Computed values

beta-Si3N4, point defect Ag_Si; HSE; PL FWHM (300 K, hole capture, initial charge -3): 0.61 eV
zinc-blende GaAs, point defect Pd_Ga; HSE (remark: a charge may not be stable; a lower state may be missing); emission linewidth at 300 K for electron capture by the 0 charge state: 0.24 eV
ZB InP, point defect Sn_P; DD-RSH-CAM (remark: a charge may not be stable; this method missed its lab check on levels); emission linewidth at 300 K for electron capture by the 0 charge state: 0.27 eV
Si2ON2 in Cmc2_1, point defect S_O; HSE; emission linewidth at 300 K for electron capture by the +1 charge state: 0.69 eV
wurtzite AlN, point defect Cd_Al; HSE (remark: not checked against measurements); emission linewidth at 300 K for electron capture by the 0 charge state: 0.54 eV
hexagonal BN, point defect Li_B; HSE; emission linewidth at 300 K for electron capture by the 0 charge state: 0.61 eV
In3AlAs4 in P-43m, point defect Mo_In, atomically ordered alloy; DD-RSH-CAM; PL FWHM (300 K, hole capture, initial charge 0): 0.26 eV
polar orthorhombic ZrO2, point defect Li_i; DD-RSH-CAM (remark: the carriers may be the host's own; a lower state may be missing; this method missed its lab check on levels); PL FWHM (300 K, hole capture, initial charge 0): 0.67 eV
GaAl7N8 in Cm, point defect La_Al, alloy with ordered site occupancy, 2a crystallographic site with 4 adjacent nitrogen atoms, 1.90 Å away on average; HSE; emission linewidth at 300 K for electron capture by the +1 charge state: 0.56 eV
zinc-blende AlP, point defect Sn_P; DD-RSH-CAM (remark: this method missed its lab check on levels); PL FWHM (300 K, hole capture, initial charge -1): 0.33 eV
A-La2O3, point defect Ti_La; DD-RSH-CAM (remark: this method missed its lab check on levels); PL FWHM (300 K, hole capture, initial charge 0): 0.85 eV
InAl7N8 in Cm, point defect Hf_Al, ordered compound, not a random alloy, Wyckoff site 4b, 4 × N at d_avg = 1.89 Å; HSE (remark: a lower state may be missing; this method missed its lab check on levels); PL FWHM (300 K, hole capture, initial charge 0): 0.65 eV
B-Nb2O5 in C2/c, point defect Mg_i; DD-RSH-CAM (remark: a lower state may be missing; this method missed its lab check on levels); PL FWHM (300 K, hole capture, initial charge +1): 0.71 eV
bixbyite In2O3, point defect Ru_In, at the 8a Wyckoff position with 6 O nearest neighbours, average distance 2.18 Å; HSE; PL FWHM (300 K, hole capture, initial charge +1): 0.55 eV
HfZrO4 in Cmmm, point defect Si_Zr; DD-RSH-CAM; emission linewidth at 300 K for electron capture by the +1 charge state: 0.79 eV
alpha-quartz SiO2 in P3221, Se on O's site; DD-RSH-CAM; emission linewidth at 300 K for electron capture by the +1 charge state: 0.75 eV
ScAl7N8 in Cm, point defect Mg_Sc, atomically ordered alloy; DD-RSH-CAM (remark: a lower state may be missing; this method missed its lab check on levels); emission linewidth at 300 K for electron capture by the 0 charge state: 0.64 eV
AlSb in F-43m, point defect Mo_Al; DD-RSH-CAM; PL FWHM (300 K, hole capture, initial charge -1): 0.23 eV
monoclinic HfO2 in P2_1/c, point defect N_O, substitutional on Wyckoff letter e (multiplicity 4), CN(Hf) = 3, CN(O) = 1, overall mean neighbour distance 2.19 Å; DD-RSH-CAM (remark: this method missed its lab check on levels); emission linewidth at 300 K for electron capture by the 0 charge state: 0.68 eV
tetragonal perovskite PbTiO3, point defect Co_Ti; DD-RSH-CAM (remark: a charge may not be stable; this method missed its lab check on levels); emission linewidth at 300 K for electron capture by the -1 charge state: 0.81 eV
4H-SiC in P6_3mc, point defect Co_C, at the 2a Wyckoff position with 4 Si nearest neighbours, average distance 1.89 Å; DD-RSH-CAM (remark: this method missed its lab check on levels); emission linewidth at 300 K for electron capture by the +2 charge state: 0.44 eV
tetragonal perovskite BaTiO3, point defect Mo_Ti; HSE (remark: the perfect host is probably unstable at 0 K); PL FWHM (300 K, hole capture, initial charge +1): 0.73 eV
diamond (C), point defect Al_i; HSE (remark: a lower state may be missing; not converged with the cell's size; this method missed its lab check on levels); emission linewidth at 300 K for electron capture by the 0 charge state: 0.44 eV
Dy2O3 in Ia-3, Ti on Dy's site, on the 8a site with 6 O neighbours at a mean 2.28 Å; DD-RSH-CAM (remark: this method missed its lab check on levels); PL FWHM (300 K, hole capture, initial charge 0): 0.74 eV
diamond cubic Si in Fd-3m, interstitial W; HSE (remark: a lower state may be missing; this method missed its lab check on levels); emission linewidth at 300 K for electron capture by the +1 charge state: 0.18 eV
rhombohedral AlF3, point defect Cu_i; DD-RSH-CAM (remark: a lower state may be missing; this method missed its lab check on levels); emission linewidth at 300 K for electron capture by the +2 charge state: 0.93 eV
tausonite (SrTiO3), point defect Cu_i; DD-RSH-CAM (remark: a lower state may be missing; this method missed its lab check on levels); PL FWHM (300 K, hole capture, initial charge +1): 0.82 eV
GeSi3 in P-4m2, Au on Si's site, an ordered alloy, on the 2g site with 2 Si + 2 Ge neighbours at a mean 2.38 Å; DD-RSH-CAM (remark: this method missed its lab check on levels); PL FWHM (300 K, hole capture, initial charge -1): 0.16 eV
rutile GeO2 in P42/mnm, C on O's site; HSE; PL FWHM (300 K, hole capture, initial charge -1): 0.64 eV
HfSiO4 in I4_1/amd, point defect C_O; HSE; emission linewidth at 300 K for electron capture by the 0 charge state: 0.74 eV
rutile MgF2 in P42/mnm, As on Mg's site; HSE; PL FWHM (300 K, hole capture, initial charge 0): 0.93 eV
Si2CN4 in Aea2, point defect Ga_Si; HSE (remark: not checked against measurements); emission linewidth at 300 K for electron capture by the 0 charge state: 0.57 eV